Simulation summary

transition-state theory on HSE06-D3(BJ)//r2SCAN+rVV10 with a CCSD(T) cluster correction run on Si(110) with a monolayer of H (one on each outermost Si atom), etch step (*Si)(*SiH)2Si• + CH3F(g) → (*Si)(*SiH)2SiF + CH3(g) (the dangling bond taking F from CH3F), cell area 1.25 nm² (remark: this method missed its lab check on barriers; semilocal DFT tends to lower or remove radicals' barriers) finished: log10 of the forward rate per vacant site (s⁻¹) from the gas at a reactant partial pressure of 1 Torr and 25 °C = -12.6, log10 of the forward rate per vacant site (s⁻¹) from the gas at a reactant partial pressure of 1 Torr and 250 °C = -5.4, log10 of the forward rate per vacant site (s⁻¹) from the gas at a reactant partial pressure of 1 Torr and 600 °C = -1.3, base-10 logarithm of the first-order rate constant in s⁻¹ for reaction of the adsorbed reactant at 25 °C = -5.2
transition-state theory on RPBE//r2SCAN+rVV10 run on amorphous SiO2 surface with 4.1 fluorine atoms per square nanometer, etch step (*O)2SiF2 + HF(g) → (*O)SiF3 + *OH (HF breaking the Si-O back bond; once the site has reacted with 1 HF), fourfold-coordinated Si, initially 1.56/1.57 Å from its F neighbors and 1.60/1.60 Å from its O neighbors, 1.60 Å bond dissociates, 1.45 nm² simulation cell (remark: r2SCAN+rVV10 missed its lab check on barriers; one patch of a glass that a learned potential made; one site of one small amorphous model; the surface is metastable, as it has a lower form) finished: log10 of the forward rate per vacant site (s⁻¹) from the gas at a reactant partial pressure of 1 Torr and 25 °C = -21.5, log10 of the forward rate per vacant site (s⁻¹) from the gas at a reactant partial pressure of 1 Torr and 250 °C = -11.5, log10 of the forward rate per vacant site (s⁻¹) from the gas at a reactant partial pressure of 1 Torr and 600 °C = -6.0
transition-state theory on rev-vdW-DF2//r2SCAN+rVV10 run on β-Si3N4(0001) with surface group densities of 6.0 nm⁻² for NH2 and 6.0 nm⁻² for NH, etch step (*N)2(*NH)TiF + HF(g) → (*N)2TiF2···*NH2 (HF adding across the Ti-N back bond (to *NH); Ti in place of the reacting Si atom), cell area 1.50 nm² (remark: r2SCAN+rVV10 missed its lab check on barriers) finished: log10 of the forward rate per vacant site (s⁻¹) from the gas at a reactant partial pressure of 1 Torr and 250 °C = 2.2, log10 of the forward rate per vacant site (s⁻¹) from the gas at a reactant partial pressure of 1 Torr and 600 °C = 2.5, base-10 logarithm of the first-order rate constant in s⁻¹ for reaction of the adsorbed reactant at 25 °C = 0.5, base-10 logarithm of the first-order rate constant in s⁻¹ for reaction of the adsorbed reactant at 250 °C = 5.7, base-10 logarithm of the first-order rate constant in s⁻¹ for reaction of the adsorbed reactant at 600 °C = 8.6
transition-state theory on RPBE//r2SCAN+rVV10 run on Ge(111) with a monolayer of H (one on each outermost Ge atom), etch step (*Ge)SiBr3 + HCl(g) → *GeH + SiBr3Cl(g) (HCl breaking the last Si-Ge back bond), cell area 1.25 nm² (remark: r2SCAN+rVV10 missed its lab check on barriers) finished: log10 of the forward rate per vacant site (s⁻¹) from the gas at a reactant partial pressure of 1 Torr and 25 °C = -33.0, log10 of the forward rate per vacant site (s⁻¹) from the gas at a reactant partial pressure of 1 Torr and 250 °C = -17.6, log10 of the forward rate per vacant site (s⁻¹) from the gas at a reactant partial pressure of 1 Torr and 600 °C = -9.3